First-principles data

With r2SCAN+D3(BJ), we obtain for As incorporated on the Te sublattice (As(Te)) in ordered GaTe0.5Se0.5 (P-6m2, no. 187) (1 in 8) (remark: doubtful) a substitution energy E_sub of 0.84 eV.